Calculated properties

Ga12PtY4 (Im-3m) by r2SCAN -> phonon energy ħω below which 50% of the resistivity ρ(77 K) arises 13 meV